We ran rVV10 on VMo2WS3O5 in No. 8 (remark: doubtful: it includes the strain energy of another functional's geometry) and found that its formation enthalpy is -1.61 eV/atom.
We ran DFT-LDA on the (11-20) surface of AgInSe2 in P3m1 (4.3 Å film) and found that its specific surface energy is 0.30 J m⁻².